- MgLaNi2Si2 (P-3m1), (11-20) surface, 8.2 Å film: DFT (r2SCAN) density of electronic states g(E) within roughly 0.2 eV on either side of the Fermi level 0.725 states/eV per atom
- AlSb2Ti8 (C2/m), (110) facet, t_film = 11.8 Å: HISS density of electronic states g(E) within roughly 0.2 eV on either side of the Fermi level 0.582 states/eV per atom